Relaxed structures from a DFT study of Pd on Al's site in Al7BN8 (Cm)

They can include metastable forms and reference structures, such as a clean host or a free molecule. Learned potentials proposed many of the starting structures, and made any amorphous part.

A periodic cell (Al41B6N48Pd, charge -1), relaxed in r2SCAN with forces of up to 0.30 eV/Å left:
96
Lattice="9.7657 0 0.0055 4.8829 -9.1373 0.0027 -0.0177 0 -10.5579" pbc="T T T"
Al 5.007 -6.068 -10.554
Al 4.859 -3.028 -10.55
Al 4.916 -9.108 -10.539
N 12.876 -6.095 -10.54
N 8.017 -3.034 -10.536
Al 9.891 -3.035 -10.529
Al 4.991 -0.019 -10.546
Al 2.48 -4.607 -9.652
Al 7.356 -4.554 -9.663
N 5.418 -7.577 -9.603
N 10.303 -7.572 -9.62
Al 12.237 -7.572 -9.633
N 10.361 -4.598 -9.642
N 5.473 -4.527 -9.64
Al 2.501 -1.462 -9.644
N 5.522 -1.549 -9.624
Al 7.391 -1.55 -9.643
N 10.377 -1.487 -9.624
Pd 7.545 -7.297 -9.442
Al 4.946 -4.596 -7.862
Al 9.825 -4.573 -7.862
Al 4.953 -1.537 -7.858
Al 9.829 -7.677 -7.804
Al 4.958 -7.617 -7.832
N 12.781 -7.506 -7.784
N 3.024 -4.724 -7.804
N 7.916 -4.439 -7.8
N 7.93 -1.658 -7.798
Al 9.845 -1.545 -7.848
N 3.043 -1.449 -7.787
N 7.934 -7.893 -7.513
N 5.525 -6.097 -6.981
Al 7.365 -6.128 -7.016
N 10.574 -6.111 -7.013
B 12.211 -6.116 -6.999
Al 2.498 -3.077 -6.987
N 5.705 -3.061 -7.014
B 7.34 -3.053 -7.004
N 10.424 -3.066 -6.994
N 0.811 -0.029 -6.988
N 5.558 -0.045 -6.969
Al 7.392 -0.026 -6.971
B 2.463 -0.053 -6.912
N 12.74 -6.112 -5.394
N 7.861 -3.044 -5.417
Al 4.874 -6.101 -5.273
N 8.009 -6.093 -5.269
Al 9.88 -6.102 -5.258
N 3.13 -3.068 -5.259
Al 5.004 -3.053 -5.262
Al 9.757 -3.057 -5.282
N 2.978 -0.064 -5.323
Al 4.875 -0.03 -5.258
Al 0.123 -0.019 -5.244
N 8.016 -0.013 -5.242
N 10.378 -7.652 -4.365
Al 12.256 -7.658 -4.363
N 5.495 -7.6 -4.364
Al 7.379 -7.597 -4.379
Al 2.496 -4.557 -4.375
N 5.486 -4.597 -4.367
Al 7.365 -4.594 -4.412
N 10.386 -4.553 -4.372
Al 7.381 -1.505 -4.355
Al 2.483 -1.597 -4.339
N 10.367 -1.57 -4.343
N 5.503 -1.519 -4.341
Al 4.967 -7.621 -2.583
Al 9.835 -7.607 -2.587
N 7.926 -7.483 -2.561
N 7.923 -4.637 -2.607
Al 9.837 -4.568 -2.6
Al 4.95 -4.543 -2.589
Al 4.946 -1.53 -2.563
Al 9.846 -1.507 -2.56
N 12.817 -7.74 -2.527
N 3.04 -4.45 -2.534
N 3.03 -1.679 -2.529
N 7.933 -1.388 -2.513
N 5.692 -6.073 -1.772
N 10.444 -6.087 -1.752
B 7.344 -6.032 -1.806
N 5.553 -9.126 -1.713
Al 7.401 -9.122 -1.692
N 10.617 -9.129 -1.739
B 12.233 -9.129 -1.721
Al 12.28 -6.095 -1.713
B 2.46 -3.042 -1.713
N 5.545 -3.041 -1.709
Al 7.388 -3.038 -1.704
N 10.589 -3.048 -1.732
N 7.882 -5.907 -0.376
N 12.766 -9.118 -0.106
Al 9.761 -6.067 -0.054
N 2.978 -3.069 -0.118
N 3.22 -0.132 -0.065

A periodic cell (Al41B6N48Pd, charge -1, atomic moments summing to 1.6 μB), relaxed in r2SCAN with forces of up to 0.29 eV/Å left:
96
Lattice="9.7657 0 0.0055 4.8829 -9.1373 0.0027 -0.0177 0 -10.5579" pbc="T T T"
Al 4.863 -3.043 -10.553
N 12.88 -6.076 -10.545
N 8.015 -3.02 -10.543
Al 9.888 -3.043 -10.531
Al 5.026 -0.002 -10.537
Al 7.369 -4.535 -9.68
N 5.316 -7.635 -9.633
N 10.375 -7.586 -9.626
Al 12.28 -7.574 -9.639
Al 2.478 -4.602 -9.649
N 10.362 -4.598 -9.638
N 5.485 -4.544 -9.645
N 5.5 -1.554 -9.631
Al 7.374 -1.55 -9.646
Al 2.486 -1.461 -9.619
N 10.373 -1.494 -9.628
Pd 7.507 -7.399 -9.495
Al 4.953 -4.603 -7.868
Al 9.829 -4.573 -7.861
Al 4.953 -1.534 -7.856
Al 9.834 -7.667 -7.826
Al 4.955 -7.628 -7.845
N 12.787 -7.501 -7.774
N 3.031 -4.717 -7.801
N 7.915 -4.454 -7.808
N 7.924 -1.659 -7.805
Al 9.841 -1.541 -7.849
N 3.044 -1.438 -7.779
N 7.966 -7.869 -7.498
N 5.539 -6.107 -6.992
Al 7.381 -6.129 -6.978
N 10.578 -6.105 -7.012
B 12.213 -6.114 -6.999
Al 2.498 -3.071 -6.981
N 5.704 -3.066 -7.021
B 7.339 -3.061 -7.011
N 10.423 -3.063 -6.994
N 0.818 -0.026 -6.988
N 5.559 -0.043 -6.975
Al 7.389 -0.02 -6.974
B 2.47 -0.027 -6.908
N 12.745 -6.106 -5.393
N 7.863 -3.046 -5.424
Al 4.878 -6.105 -5.28
Al 9.886 -6.103 -5.258
N 3.131 -3.062 -5.252
Al 5.005 -3.054 -5.266
Al 9.76 -3.058 -5.28
N 2.977 -0.059 -5.313
Al 4.873 -0.023 -5.265
N 8.014 -6.086 -5.244
Al 0.128 -0.017 -5.245
N 8.019 -0.014 -5.245
N 10.382 -7.652 -4.365
Al 12.261 -7.657 -4.366
N 5.498 -7.599 -4.361
Al 7.382 -7.595 -4.369
Al 2.498 -4.553 -4.371
N 5.487 -4.598 -4.372
Al 7.366 -4.586 -4.403
N 10.388 -4.553 -4.367
Al 7.379 -1.505 -4.365
Al 2.485 -1.591 -4.331
N 10.369 -1.57 -4.342
N 5.501 -1.519 -4.348
Al 4.959 -7.618 -2.582
Al 9.836 -7.603 -2.589
N 7.923 -4.632 -2.604
Al 9.836 -4.573 -2.593
Al 4.953 -4.55 -2.59
Al 4.951 -1.533 -2.571
Al 9.838 -1.511 -2.566
N 12.808 -7.742 -2.526
N 7.927 -7.478 -2.55
N 3.042 -4.441 -2.53
N 3.034 -1.661 -2.504
N 7.924 -1.39 -2.524
N 5.7 -6.075 -1.77
B 7.352 -6.023 -1.785
N 5.546 -9.131 -1.719
Al 7.387 -9.102 -1.694
N 10.599 -9.133 -1.745
N 10.442 -6.09 -1.745
Al 12.275 -6.09 -1.71
B 2.458 -3.036 -1.707
N 5.544 -3.044 -1.713
Al 7.387 -3.037 -1.71
N 10.59 -3.045 -1.732
B 7.341 0 -1.727
N 7.908 -5.89 -0.362
N 2.981 -3.045 -0.112
N 7.859 -0.003 -0.129
Al 5.024 -6.091 0
Al 9.761 -6.088 -0.03
N 3.2 -0.072 -0.024
Al 0.003 -0.002 -0.004

A periodic cell (Al41B6N48Pd, charge +1), relaxed in r2SCAN with forces of up to 0.25 eV/Å left:
96
Lattice="9.7657 0 0.0055 4.8829 -9.1373 0.0027 -0.0177 0 -10.5579" pbc="T T T"
N 8.019 -3.025 -10.551
Al 5.044 -0.007 -10.55
N 12.903 -6.097 -10.529
Al 9.896 -3.032 -10.537
Al 7.355 -4.502 -9.677
N 5.527 -7.604 -9.625
N 10.256 -7.56 -9.619
Al 12.225 -7.566 -9.633
Al 2.5 -4.595 -9.642
N 10.385 -4.589 -9.65
N 5.483 -4.531 -9.644
Al 7.376 -1.551 -9.642
Al 2.459 -1.493 -9.59
N 5.492 -1.539 -9.632
N 10.356 -1.481 -9.618
Pd 7.59 -7.493 -9.548
Al 4.957 -4.594 -7.859
N 7.932 -4.553 -7.866
Al 9.835 -4.589 -7.873
Al 4.945 -1.528 -7.852
Al 9.86 -7.658 -7.785
Al 4.97 -7.634 -7.821
N 12.807 -7.526 -7.817
N 3.036 -4.717 -7.793
N 7.905 -1.682 -7.791
Al 9.824 -1.558 -7.838
N 3.033 -1.434 -7.773
N 7.926 -7.9 -7.573
N 5.538 -6.107 -6.992
Al 7.366 -6.106 -6.95
N 10.597 -6.106 -7.011
B 12.223 -6.078 -6.98
Al 2.489 -3.076 -6.969
N 5.704 -3.054 -7.014
N 10.414 -3.077 -7.001
B 7.304 -2.986 -6.967
N 0.81 -0.04 -6.989
N 5.555 -0.037 -6.974
Al 7.391 -0.022 -6.973
B 2.446 -0.067 -6.905
N 12.744 -6.1 -5.402
N 7.856 -3.043 -5.43
Al 4.874 -6.101 -5.276
N 8.026 -6.101 -5.251
Al 9.901 -6.095 -5.252
Al 5.001 -3.05 -5.254
Al 9.76 -3.056 -5.283
N 2.975 -0.047 -5.337
Al 4.877 -0.024 -5.257
N 8.016 -0.008 -5.251
N 3.13 -3.055 -5.246
Al 0.12 -0.016 -5.241
Al 12.256 -7.654 -4.371
N 5.495 -7.597 -4.363
Al 7.375 -7.596 -4.372
N 10.379 -7.649 -4.366
N 5.492 -4.598 -4.373
Al 7.369 -4.591 -4.402
Al 2.497 -4.545 -4.366
N 10.387 -4.546 -4.368
Al 7.377 -1.492 -4.362
Al 2.482 -1.583 -4.337
N 10.368 -1.565 -4.343
N 5.5 -1.514 -4.346
Al 4.947 -7.612 -2.593
Al 9.843 -7.592 -2.596
N 7.927 -4.646 -2.588
Al 9.847 -4.559 -2.6
Al 4.953 -4.536 -2.598
Al 4.96 -1.529 -2.574
Al 9.834 -1.502 -2.569
N 12.802 -7.738 -2.525
N 7.926 -7.47 -2.548
N 3.043 -4.428 -2.519
N 3.039 -1.638 -2.49
N 7.921 -1.374 -2.516
N 5.697 -6.071 -1.78
B 7.339 -6.034 -1.817
N 5.536 -9.117 -1.714
Al 7.364 -9.09 -1.735
N 10.596 -9.121 -1.74
B 12.228 -9.122 -1.74
N 10.449 -6.079 -1.747
Al 12.287 -6.083 -1.712
B 2.453 -3.027 -1.711
N 5.546 -3.038 -1.713
Al 7.386 -3.028 -1.72
N 10.594 -3.032 -1.732
N 7.878 -5.963 -0.35
N 12.743 -9.11 -0.097
Al 9.782 -6.038 -0.058
N 2.984 -3.025 -0.109
Al 4.896 -9.132 0
Al 5.046 -6.062 -0.017
Al 4.882 -3.032 -0.002
N 3.164 -0.05 -0.012

A periodic cell (Al41B6N48Pd, charge +1, atomic moments summing to 1.6 μB), relaxed in r2SCAN with forces of up to 0.18 eV/Å left:
96
Lattice="9.7657 0 0.0055 4.8829 -9.1373 0.0027 -0.0177 0 -10.5579" pbc="T T T"
N 12.886 -6.11 -10.528
N 8.019 -3.027 -10.537
Al 9.892 -3.04 -10.537
N 5.49 -7.609 -9.626
Pd 7.528 -7.568 -9.586
N 10.252 -7.584 -9.628
Al 12.217 -7.58 -9.634
Al 2.491 -4.61 -9.642
N 10.375 -4.592 -9.635
N 5.478 -4.537 -9.634
Al 7.348 -4.488 -9.637
N 5.505 -1.557 -9.628
Al 7.382 -1.551 -9.634
Al 2.469 -1.529 -9.624
N 10.365 -1.492 -9.623
Al 4.943 -4.585 -7.854
Al 9.833 -4.565 -7.856
Al 4.952 -1.525 -7.854
Al 4.95 -7.613 -7.82
Al 9.868 -7.641 -7.796
N 12.79 -7.51 -7.809
N 3.028 -4.709 -7.797
N 7.919 -4.468 -7.812
N 7.917 -1.666 -7.793
Al 9.83 -1.547 -7.842
N 3.033 -1.413 -7.792
N 7.937 -7.805 -7.567
N 5.531 -6.094 -6.988
N 10.587 -6.093 -7.008
B 12.219 -6.081 -6.987
Al 2.493 -3.062 -6.978
N 5.704 -3.054 -7.015
N 10.421 -3.058 -6.991
B 7.327 -3.035 -6.989
N 0.815 -0.017 -7.004
N 5.551 -0.024 -6.982
Al 7.389 -0.023 -6.973
Al 7.359 -6.065 -6.945
B 2.438 -0.05 -6.943
N 12.742 -6.1 -5.402
N 7.861 -3.046 -5.41
N 2.981 -0.024 -5.373
Al 4.873 -6.096 -5.268
N 3.137 -3.057 -5.259
Al 5.011 -3.05 -5.257
Al 9.76 -3.051 -5.275
Al 4.885 -0.016 -5.264
N 8.019 -0.005 -5.251
N 8.022 -6.087 -5.24
Al 9.897 -6.092 -5.246
Al 0.124 -0.009 -5.246
Al 12.258 -7.652 -4.369
N 5.499 -7.594 -4.36
Al 7.377 -7.585 -4.368
N 10.378 -7.646 -4.36
N 5.496 -4.596 -4.361
Al 7.373 -4.59 -4.378
Al 2.499 -4.544 -4.371
N 10.386 -4.544 -4.36
Al 2.489 -1.582 -4.362
N 5.503 -1.509 -4.353
Al 7.381 -1.495 -4.364
N 10.377 -1.557 -4.35
Al 4.951 -7.625 -2.589
Al 9.842 -7.604 -2.586
Al 9.849 -4.572 -2.589
Al 4.952 -4.548 -2.589
Al 4.959 -1.54 -2.582
Al 9.84 -1.515 -2.575
N 12.806 -7.747 -2.524
N 7.921 -7.485 -2.527
N 7.926 -4.673 -2.544
N 3.041 -4.448 -2.524
N 3.04 -1.668 -2.529
N 7.928 -1.388 -2.518
N 5.7 -6.085 -1.758
B 7.326 -6.066 -1.785
Al 2.489 -0.006 -1.754
N 5.541 -9.132 -1.717
N 10.607 -9.135 -1.748
B 12.231 -9.133 -1.743
N 10.442 -6.091 -1.732
Al 12.281 -6.098 -1.712
B 2.457 -3.053 -1.722
N 5.547 -3.046 -1.712
Al 7.386 -3.033 -1.702
N 10.595 -3.046 -1.733
N 7.885 -5.925 -0.278
N 12.746 -9.118 -0.099
N 2.984 -3.065 -0.119
N 3.201 -0.156 -0.071
Al 5.021 -6.06 -0.003
Al 9.79 -6.049 -0.034
Al 4.882 -3.041 -0.001
Al 0.013 -0.011 -0.009
Al 5.062 -0.039 -0.004

A periodic cell (Al41B6N48Pd, charge +3), relaxed in r2SCAN with forces of up to 0.13 eV/Å left:
96
Lattice="9.7657 0 0.0055 4.8829 -9.1373 0.0027 -0.0177 0 -10.5579" pbc="T T T"
N 7.972 -9.125 -10.504
Al 9.87 -9.11 -10.536
N 8.024 -3.08 -10.505
Al 9.908 -3.045 -10.539
Al 12.281 -7.649 -9.877
Al 7.354 -4.635 -9.754
N 5.469 -7.578 -9.669
N 10.347 -7.546 -9.659
N 10.431 -4.586 -9.667
Al 7.364 -1.575 -9.672
Al 2.518 -4.59 -9.637
N 5.483 -4.511 -9.629
Al 2.462 -1.468 -9.598
N 5.488 -1.507 -9.63
N 10.359 -1.482 -9.621
Pd 7.526 -7.442 -9.422
N 8.057 -5.413 -8.23
N 12.662 -7.805 -8.058
Al 4.721 -7.508 -7.938
Al 10.73 -7.506 -7.864
Al 9.784 -4.689 -7.947
Al 9.811 -1.557 -7.883
Al 4.991 -1.47 -7.866
Al 4.998 -4.524 -7.841
N 3.06 -4.641 -7.723
N 7.884 -1.736 -7.748
N 3.089 -1.463 -7.713
N 6.954 -8.303 -7.413
N 5.548 -8.986 -7.103
N 10.42 -9.083 -6.983
Al 7.194 -6.362 -6.954
N 5.395 -6.076 -6.999
N 10.35 -3.095 -7.046
N 5.737 -2.976 -6.96
Al 7.415 -0.1 -6.965
N 10.726 -5.947 -6.915
Al 2.443 -3.048 -6.93
B 7.199 -2.677 -6.755
B 2.78 -0.295 -6.805
B 12.176 -5.626 -6.717
N 12.746 -5.993 -5.351
N 7.841 -2.996 -5.421
N 12.904 -9.111 -5.256
N 7.992 -6.125 -5.323
Al 4.87 -6.048 -5.253
Al 9.756 -3.025 -5.298
N 3.056 -0.103 -5.34
Al 5.004 -9.092 -5.242
Al 9.835 -9.125 -5.233
Al 9.858 -6.07 -5.236
N 3.104 -3.038 -5.221
Al 4.972 -3.025 -5.202
N 5.515 -7.564 -4.385
Al 7.391 -7.601 -4.37
N 10.387 -7.607 -4.364
Al 12.254 -7.607 -4.363
N 5.504 -4.566 -4.364
Al 7.367 -4.607 -4.408
N 10.349 -4.511 -4.362
N 10.386 -1.521 -4.388
Al 2.464 -4.479 -4.273
Al 2.496 -1.585 -4.279
N 5.52 -1.488 -4.332
Al 7.386 -1.452 -4.308
Al 4.958 -7.611 -2.601
Al 9.86 -7.588 -2.581
N 7.939 -7.499 -2.572
N 7.93 -4.68 -2.586
Al 9.837 -4.557 -2.581
Al 4.979 -4.527 -2.583
Al 4.969 -1.52 -2.551
Al 9.852 -1.499 -2.585
N 12.816 -7.723 -2.544
N 3.061 -4.396 -2.485
N 3.05 -1.632 -2.462
N 7.94 -1.402 -2.519
N 5.716 -6.079 -1.796
B 7.351 -6.115 -1.826
N 5.555 -9.117 -1.745
Al 7.379 -9.091 -1.699
N 10.597 -9.121 -1.727
N 10.461 -6.071 -1.746
Al 12.294 -6.06 -1.729
Al 7.403 -3.058 -1.703
B 2.465 -3.011 -1.688
N 5.565 -3.029 -1.698
N 10.601 -3.021 -1.734
B 7.364 -0.027 -1.749
N 7.908 -6.031 -0.369
N 7.901 -0.058 -0.211
N 2.996 -3.006 -0.073
N 12.95 -6.076 0.007
Al 5.055 -6.033 -0.047
Al 9.791 -6.044 -0.047
Al 4.89 -3.012 0.003
Al 0.048 -0.002 -0.038

A periodic cell (Al41B6N48Pd, charge -3), relaxed in r2SCAN with forces of up to 0.39 eV/Å left:
96
Lattice="9.7657 0 0.0055 4.8829 -9.1373 0.0027 -0.0177 0 -10.5579" pbc="T T T"
Al 9.716 -6.165 -10.51
Al 5.024 -6.113 -10.531
Al 4.856 -3.06 -10.54
N 8.003 -3.06 -10.516
Al 9.871 -3.076 -10.517
Al 5.027 0.001 -10.519
N 5.058 -7.682 -9.626
N 10.547 -7.64 -9.636
Al 12.471 -7.599 -9.641
Al 2.467 -4.613 -9.649
Al 7.386 -4.63 -9.621
N 10.358 -4.615 -9.621
N 5.482 -4.549 -9.632
N 5.498 -1.576 -9.624
Al 7.363 -1.577 -9.644
N 10.382 -1.522 -9.633
Al 2.504 -1.438 -9.642
Pd 7.604 -7.154 -9.363
Al 9.798 -7.646 -7.902
Al 4.952 -4.593 -7.861
Al 9.804 -4.572 -7.854
Al 4.947 -1.522 -7.855
Al 9.84 -1.531 -7.856
Al 4.965 -7.615 -7.837
N 3.03 -4.706 -7.8
N 7.928 -1.606 -7.804
N 3.041 -1.456 -7.785
N 12.788 -7.468 -7.699
N 7.906 -4.339 -7.738
N 7.974 -7.894 -7.43
Al 7.391 -6.122 -7.08
Al 12.253 -9.125 -6.965
N 5.532 -6.09 -6.977
N 10.566 -6.102 -7.01
B 12.199 -6.136 -6.991
Al 2.49 -3.075 -6.988
N 10.415 -3.054 -6.986
N 5.688 -3.045 -7.003
B 7.345 -3.044 -6.994
N 0.808 -0.026 -6.979
N 5.544 -0.025 -6.982
B 2.465 -0.028 -6.903
N 12.736 -6.101 -5.363
N 7.853 -3.021 -5.399
Al 4.87 -6.099 -5.277
N 7.991 -6.075 -5.275
Al 9.858 -6.106 -5.271
Al 9.748 -3.06 -5.275
Al 4.987 -3.049 -5.259
N 2.967 -0.076 -5.299
Al 4.859 -0.012 -5.278
N 3.113 -3.067 -5.249
Al 0.112 -0.019 -5.243
N 8.002 -0.012 -5.229
N 5.486 -7.6 -4.362
Al 7.374 -7.59 -4.393
N 10.368 -7.647 -4.361
Al 2.478 -4.557 -4.363
N 5.473 -4.592 -4.361
Al 7.354 -4.585 -4.42
N 10.369 -4.559 -4.358
Al 7.359 -1.503 -4.351
Al 12.248 -7.652 -4.35
Al 2.473 -1.597 -4.321
N 10.358 -1.573 -4.338
N 5.48 -1.513 -4.343
Al 4.956 -7.631 -2.576
Al 9.826 -7.616 -2.576
N 7.92 -7.5 -2.575
Al 4.939 -4.564 -2.577
N 7.91 -4.632 -2.627
Al 9.816 -4.602 -2.572
Al 4.934 -1.544 -2.559
Al 9.832 -1.53 -2.561
N 12.809 -7.746 -2.524
N 3.028 -4.453 -2.533
N 3.021 -1.683 -2.508
N 7.919 -1.422 -2.525
N 5.694 -6.091 -1.769
B 7.344 -6.041 -1.79
N 5.711 -0.017 -1.752
Al 7.398 -9.108 -1.662
N 10.424 -6.112 -1.72
Al 12.256 -6.101 -1.695
N 5.534 -3.058 -1.706
Al 7.382 -3.069 -1.686
N 10.576 -3.064 -1.724
B 2.453 -3.046 -1.697
N 0.667 -0.012 -1.728
B 7.33 -0.047 -1.703
N 7.924 -5.852 -0.42
N 7.862 -0.081 -0.182
N 2.975 -3.056 -0.114
N 12.906 -6.041 -0.01
N 3.224 -0.072 -0.028
Al 9.759 -0.042 -0.007

A periodic cell (Al41B6N48Pd, charge -2, atomic moments summing to 0.8 μB), relaxed in r2SCAN with forces of up to 0.32 eV/Å left:
96
Lattice="9.7657 0 0.0055 4.8829 -9.1373 0.0027 -0.0177 0 -10.5579" pbc="T T T"
Al 4.896 -9.133 -10.552
Al 5.016 -6.092 -10.546
N 12.882 -6.079 -10.549
Al 9.88 -3.054 -10.526
Al 4.86 -3.039 -10.549
N 8.009 -3.041 -10.526
Al 5.001 -0.009 -10.538
Al 2.475 -4.61 -9.653
N 5.307 -7.627 -9.624
N 10.403 -7.601 -9.631
Al 12.303 -7.584 -9.641
Al 7.369 -4.594 -9.646
N 10.36 -4.607 -9.633
N 5.474 -4.535 -9.641
N 5.513 -1.558 -9.625
Al 7.381 -1.558 -9.645
N 10.378 -1.504 -9.631
Al 2.502 -1.448 -9.647
Pd 7.528 -7.23 -9.406
Al 4.952 -4.595 -7.865
Al 9.816 -4.568 -7.859
Al 4.952 -1.529 -7.859
Al 9.846 -1.537 -7.854
Al 9.817 -7.667 -7.842
Al 4.967 -7.616 -7.847
N 12.79 -7.494 -7.765
N 3.027 -4.719 -7.802
N 7.913 -4.385 -7.772
N 7.931 -1.637 -7.801
N 3.044 -1.451 -7.789
N 7.967 -7.885 -7.469
Al 7.379 -6.127 -7.055
N 5.528 -6.094 -6.983
N 10.574 -6.104 -7.016
B 12.21 -6.117 -7.002
Al 2.497 -3.073 -6.989
N 5.7 -3.053 -7.013
N 10.423 -3.059 -6.991
B 7.347 -3.046 -7.006
N 0.815 -0.026 -6.986
N 5.559 -0.038 -6.975
Al 7.388 -0.008 -6.973
B 2.472 -0.033 -6.913
N 12.742 -6.106 -5.388
N 7.86 -3.03 -5.41
Al 4.877 -6.101 -5.279
N 8 -6.08 -5.277
Al 9.869 -6.104 -5.268
N 3.125 -3.069 -5.257
Al 9.755 -3.057 -5.279
Al 5 -3.048 -5.264
N 2.976 -0.07 -5.311
Al 4.869 -0.021 -5.269
Al 0.124 -0.017 -5.246
N 8.015 -0.01 -5.239
Al 12.256 -7.654 -4.361
N 5.495 -7.599 -4.364
Al 7.382 -7.591 -4.39
N 10.378 -7.649 -4.367
Al 2.493 -4.558 -4.371
N 5.484 -4.593 -4.37
Al 7.364 -4.586 -4.419
N 10.384 -4.556 -4.37
Al 7.377 -1.501 -4.354
Al 2.482 -1.597 -4.333
N 10.366 -1.571 -4.343
N 5.498 -1.515 -4.343
Al 4.967 -7.623 -2.581
Al 9.832 -7.609 -2.587
N 7.925 -7.489 -2.57
Al 4.95 -4.551 -2.588
N 7.92 -4.631 -2.621
Al 9.83 -4.583 -2.593
Al 4.943 -1.533 -2.563
Al 9.841 -1.516 -2.562
N 12.815 -7.745 -2.526
N 3.04 -4.452 -2.534
N 3.028 -1.681 -2.523
N 7.928 -1.399 -2.517
N 5.696 -6.077 -1.773
B 7.351 -6.028 -1.797
Al 7.401 -9.114 -1.679
N 10.441 -6.097 -1.743
Al 12.275 -6.097 -1.707
Al 7.388 -3.051 -1.696
N 10.586 -3.055 -1.73
B 2.458 -3.042 -1.707
N 5.543 -3.046 -1.712
N 0.67 0 -1.726
N 5.728 0.001 -1.749
B 7.346 -0.008 -1.72
N 7.911 -5.868 -0.398
N 2.978 -3.065 -0.117
N 3.22 -0.105 -0.05
N 7.881 -0.014 -0.133
Al 9.747 -6.106 -0.02

A periodic cell (Al41B6N48Pd, atomic moments summing to 0.8 μB), relaxed in r2SCAN with forces of up to 0.24 eV/Å left:
96
Lattice="9.7657 0 0.0055 4.8829 -9.1373 0.0027 -0.0177 0 -10.5579" pbc="T T T"
Al 4.865 -3.028 -10.554
Al 4.9 -9.115 -10.545
N 12.888 -6.094 -10.532
N 8.022 -3.019 -10.545
Al 9.896 -3.03 -10.532
Al 5.023 -0.013 -10.547
Al 7.356 -4.511 -9.674
N 5.479 -7.587 -9.612
N 10.273 -7.563 -9.617
Al 12.228 -7.566 -9.63
Al 2.489 -4.598 -9.646
N 10.37 -4.59 -9.641
N 5.481 -4.528 -9.641
Al 2.483 -1.477 -9.613
N 5.51 -1.542 -9.627
Al 7.387 -1.544 -9.64
N 10.371 -1.481 -9.62
Pd 7.566 -7.414 -9.505
Al 4.949 -4.596 -7.861
Al 9.831 -4.576 -7.861
Al 4.953 -1.535 -7.853
Al 9.84 -7.667 -7.79
Al 4.964 -7.623 -7.828
N 12.791 -7.509 -7.796
N 3.029 -4.719 -7.799
N 7.915 -4.477 -7.82
N 7.921 -1.669 -7.799
Al 9.835 -1.548 -7.842
N 3.041 -1.438 -7.777
N 7.929 -7.882 -7.537
N 5.533 -6.101 -6.985
Al 7.367 -6.116 -6.963
N 10.582 -6.107 -7.011
B 12.219 -6.103 -6.993
Al 2.496 -3.073 -6.977
N 5.705 -3.064 -7.017
B 7.332 -3.055 -7.001
N 10.421 -3.067 -6.994
N 0.811 -0.031 -6.987
N 5.558 -0.041 -6.971
Al 7.393 -0.027 -6.972
B 2.457 -0.051 -6.907
N 12.745 -6.106 -5.396
N 7.863 -3.049 -5.42
Al 4.876 -6.101 -5.272
Al 9.895 -6.098 -5.251
N 3.133 -3.061 -5.252
Al 5.008 -3.052 -5.26
Al 9.761 -3.057 -5.279
N 2.979 -0.054 -5.328
Al 4.878 -0.026 -5.256
N 8.021 -6.095 -5.248
Al 0.125 -0.017 -5.241
N 8.019 -0.011 -5.247
N 10.381 -7.651 -4.362
Al 12.259 -7.657 -4.367
N 5.498 -7.598 -4.361
Al 7.38 -7.597 -4.369
Al 2.5 -4.55 -4.369
N 5.492 -4.597 -4.368
Al 7.37 -4.591 -4.399
N 10.39 -4.549 -4.366
Al 7.382 -1.501 -4.362
Al 2.485 -1.59 -4.336
N 10.37 -1.567 -4.341
N 5.505 -1.517 -4.345
Al 4.958 -7.614 -2.586
Al 9.839 -7.598 -2.589
N 7.927 -4.64 -2.59
Al 9.845 -4.561 -2.597
Al 4.953 -4.538 -2.592
Al 4.957 -1.528 -2.57
Al 9.841 -1.502 -2.563
N 12.81 -7.737 -2.525
N 7.927 -7.475 -2.547
N 3.044 -4.437 -2.524
N 3.038 -1.656 -2.508
N 7.929 -1.379 -2.515
N 5.695 -6.07 -1.773
B 7.342 -6.028 -1.802
N 5.546 -9.12 -1.711
Al 7.383 -9.106 -1.712
N 10.609 -9.124 -1.738
B 12.232 -9.122 -1.73
N 10.447 -6.082 -1.746
Al 12.285 -6.087 -1.711
B 2.46 -3.032 -1.711
N 5.548 -3.037 -1.71
Al 7.389 -3.029 -1.711
N 10.595 -3.037 -1.73
N 7.878 -5.926 -0.351
N 12.756 -9.109 -0.1
Al 9.768 -6.048 -0.054
N 2.984 -3.045 -0.111
Al 5.035 -6.065 -0.003
N 3.201 -0.102 -0.042
